crystal & symmetry & case & theory & result \\
\hline
RhMgLaGe$_{2}$ & I$\bar{4}$m2 & - & r2SCAN & Ge NQCC (absolute value) 36.5 MHz; highest zero-field quadrupole resonance frequency of the Ge nuclei 5.78 MHz \\
V3Sb(PO4)4 & Pm & - & r2SCAN+U & ∂E$_{g}$/∂p -11.4 meV/GPa; calculated volume deformation potential of the band gap a$_{V}$ 0.64 eV; calculated hydrostatic deformation potential of the lowest direct gap (dE/d ln V) 0.04 eV; logarithmic volume derivative of the magnetic moment 0.05; inverse volume compressibility 56.2 GPa \\
NiRhSn2 & Pmc21 & - & r2SCAN & per-atom electron population of the occupied Ni(3d) states 8.9; E$_{F}$-referenced center of mass of the occupied Ni 3d partial DOS -1.92 eV; per-atom electron population of the occupied Rh(4d) states 8.5; E$_{F}$-referenced center of mass of the occupied Rh 4d partial DOS -2.51 eV; per-atom electron population of the occupied Sn(5s) states 1.4; E$_{F}$-referenced center of mass of the occupied Sn 5s partial DOS -7.61 eV \\
Sn$_{2}$Pd$_{9}$Te & P4/mmm & Sn-119 Mossbauer data & r2SCAN & Sn Mössbauer isomer shift with respect to CaSnO$_{3}$ or SnO$_{2}$ 1.67 mm/s; Mössbauer quadrupole splitting of tin 0.09 mm/s; Sn-site V$_{zz}$ -1.08 ×10²¹ V/m²; tin electric field gradient (EFG) asymmetry parameter 0.00 \\